Computed values

compound & space group & functional & result \\
\hline
Y12Fe6Sn & Im-3 & r2SCAN & mean Bader basin volume (Y) 20.8 Å³; mean Bader basin volume (Fe) 28.1 Å³; mean Bader basin volume (Sn) 48.2 Å³ \\
LaAu3In7 & R-3c & r2SCAN & mean Bader basin volume (La) 24.3 Å³; mean Bader basin volume (Au) 26.3 Å³; mean Bader basin volume (In) 22.0 Å³ \\
C12H16Br2 & P21/c & r²SCAN+rVV10 & mean Bader basin volume (C) 9.2 Å³; mean Bader basin volume (H) 6.0 Å³; mean Bader basin volume (Br) 35.3 Å³ \\
La4P2TeSe & P2/m & r²SCAN+rVV10 & mean Bader basin volume (La) 23.2 Å³; mean Bader basin volume (P) 32.7 Å³; mean Bader basin volume (Te) 40.5 Å³; mean Bader basin volume (Se) 35.1 Å³ \\